Crystal	Symmetry	Case	Method	Remark	Result
cyclo[C(CCH2)CCHCHCH] adsorbed on Al/Ni-terminated NiAl(110)	-	-	r2SCAN+rVV10//rev-vdW-DF2	the same calculation in rev-vdW-DF2 missed its lab check	E_f (vs. CH4(g), H2(g)) 9.36 eV
InGaZnO4 in the amorphous phase	-	Ga atom (bonded to 5 O; 2.81 Å from the defect) at an O vacancy (charge 0; the missing O was bonded to 1 In, 1 Ga and 1 Zn; nearest metals Ga at 1.8 Å, In at 2.1 Å, Zn at 2.4 Å, Ga at 2.8 Å and Ga at 3.2 Å)	r2SCAN meta-GGA	such values missed their lab check; a learned potential made the glass; it may ionize in a larger cell	⁷¹Ga quadrupolar coupling constant C_Q 19.3 MHz; EFG asymmetry parameter η 0.06
two-Si-backed N dangling-bond trap near the Si3N4-on-Si(001) interface	-	3.3 Å into the amorphous Si3N4 from interface 1, total charge 0, reaction: N-H + H′2 → N-H′ + HH′	HISS	one path at one site in one model; not checked against measurements	E_rel of the initial state (ref. charge-neutral passivated site alone and free H2) 0.48 eV; relative energy of the transition structure (zero: neutral passivated defect alone + gaseous H2) 3.71 eV; EFS relative to isolated neutral passivated site + H2(g) 0.23 eV
amorphous Al2O3 with 7.2 OH per 100 Å² of surface	-	reaction Ru(cymene)(chd) → Ru(cymene)* + chd (Ru(cymene)(chd) = (1,3-cyclohexadiene)(p-cymene)ruthenium), A = 1.11 nm² per cell	optB88-vdW//r2SCAN+rVV10	r2SCAN+rVV10 missed its lab check on barriers; a lower path may exist; crowded by its periodic images; one patch of a glass that a learned potential made; the products lie above the transition state; the saddle may be that of another motion; the slab has a lower form	transition-state energy relative to the separated reactants -0.13 eV
HCl-mediated Ge–O cleavage of GeF3-OSiH3 in water (cluster model for the oxide of SiGe)	-	3 additional explicit water molecules, 1 M preassociated etchant, associative pathway	ωB97M-V/SMD//B3LYP-D4	this method missed its lab check	electronic energy ΔE of the prereaction complex referenced to the free reactants -20.8 kJ mol⁻¹; electronic energy of INT1 (adduct) relative to the isolated reactants -88.9 kJ mol⁻¹; electronic energy of the second transition state relative to the separated reactants (Ge-O forms and H transfer) -72.0 kJ/mol; electronic energy change on forming the second intermediate (an adduct) from the isolated reactants -103.7 kJ mol⁻¹; ΔE(TS3, H transfer) relative to isolated reactants -103.2 kJ mol⁻¹; electronic energy of INT3 (adduct) relative to the separated reactants -106.7 kJ mol⁻¹
dissociation of adsorbed SiH3Cl into SiH2Cl* and H* on Si-terminated Mo3Si(110)	-	-	RPBE//rev-vdW-DF2	not checked against measurements	energy change of the surface reaction, each species adsorbed on its own 0.29 eV
TiN(111), with a full layer of NH in the places of the next N versus amorphous SiO2 with 4.1 OH per nm²	-	initial uptake of MoCl5 with no inhibitor, p_precursor = 10 Pa	transition-state theory on rev-vdW-DF2//r2SCAN+rVV10 (no better than guessing on published processes)	this method missed its lab check on sticking probabilities; first steps on ideal surfaces, not a film's selectivity; one patch of a glass that a learned potential made; the slab has a lower form; this approach missed its lab check on selectivity; uptake on NH-covered TiN may be too high; uptake on SiO2 may be too low	log10 of the uptake rate on NH-covered TiN over that on SiO2 (250 °C) 2; log10 of the uptake rate on NH-covered TiN over that on SiO2 (550 °C) -0.2
the reaction Ru(CH2CHCHCH2)(PhEt)(g) + 11/2 O2(g) → Ru(s) + PhEt(g) + 4 CO2(g) + 3 H2O(g)	-	PhEt: ethylbenzene	RPBE//rev-vdW-DF2	this method missed its lab check, putting depositions too far uphill	electronic energy of reaction -24.03 eV; ΔrG at 200 °C, pi = 1 bar for every gas -24.89 eV; ΔrG at 300 °C, pi = 1 bar for every gas -25.10 eV; ΔrG at 400 °C, pi = 1 bar for every gas -25.32 eV
amorphous gallium-zinc oxide (1:1 Ga:Zn)	-	Zn atom (bonded to 4 O at 1.93 to 2.03 Å), pristine structure from quench run 1	LAK on r2SCAN geometries	such values missed their lab check; a learned potential made the glass	⁶⁷Zn C_Q -11.0 MHz
CH3CC* dissociation into CH3C* and C* on the Ru/Si-terminated (110) surface of CsCl-type RuSi	-	-	optB88-vdW//rev-vdW-DF2	not checked against measurements	energy change of the surface reaction, each species adsorbed on its own 0.51 eV
Ir(111) with a terrace F coverage of 3.9 nm⁻²	-	etch step *IrF3 + *F → IrF4(g) (the Ir is an adatom, and takes F from the terrace), surface area of 1.02 nm² per cell	transition-state theory on RPBE//r2SCAN+rVV10	not checked against measurements; a higher saddle may lie on the way; a structure isn't fully relaxed; the products lie above the transition state	decimal logarithm of the rate constant for surmounting the barrier (s⁻¹) at T = 25 °C -1.7; decimal logarithm of the rate constant for surmounting the barrier (s⁻¹) at T = 250 °C 4.4; decimal logarithm of the rate constant for surmounting the barrier (s⁻¹) at T = 600 °C 7.6
dissociative electron ionisation of an isolated MoO2ClI molecule into MoO2I⁺, atomic chlorine and 2 outgoing electrons	-	-	B2GP-PLYP-D3(BJ)//ωB97X-D3(BJ)	not checked against measurements	reaction threshold energy from thermochemistry at 0 K 13.05 eV
homogeneous gas-phase protolytic reaction between SiBr4 and N2H4 producing SiBr3NHNH2 and HBr	-	-	ωB97X-D3(BJ)	-	S(products) − S(reactants) at 298 K and 1 bar 5.8 J/(mol K); reaction zero-point energy change ΔE_ZPE -12.1 kJ mol⁻¹
hafnium oxide	Pca21	substitutional Al impurity at the Hf site, charge 0, spin 1/2, about C1 symmetry, nucleus: O with 3 Hf at 2.02 to 2.10 Å, 2.8 Å from the atom with the most spin	HSE06 hybrid DFT	a lower, rearranged state exists; the electron may be partly the host's own	a_iso(¹⁷O) -3.37 MHz; ¹⁷O axial hyperfine parameter b with A∥ = a + 2b -3.04 MHz; ¹⁷O quadrupolar coupling constant CQ -1.04 MHz; EFG asymmetry parameter η 0.80; net unpaired spin inside the atomic Voronoi polyhedron 0.015 electrons; s-orbital spin population in the atom's PAW sphere 0.001 electrons
amorphous Ta2O5 with 4.7 OH per 100 Å² of surface	-	H2O adsorbed on a full inhibitor layer of bis(dimethylamino)dimethylsilane (bound by SiMe2(NMe2)2 + H* → SiC4H12N* + C2H7N; 3.1 per nm²), A = 1.27 nm² per cell	ωB97M-V//r2SCAN+rVV10	r2SCAN+rVV10 missed its lab check on layers' densities and losses; one patch of a glass that a learned potential made; the slab has a lower form	molecular adsorption energy (negative if bound) -0.78 eV
ferroelectric orthorhombic phase of ZrO2 with 6.25% Si on cation sites, the dopants filling neighbouring cation layers perpendicular to [010] one after another	-	Zr30Si2O64 supercell, cell shape and volume relaxed to zero stress	r2SCAN meta-GGA	not checked against measurements	tr(ε∞)/3 4.92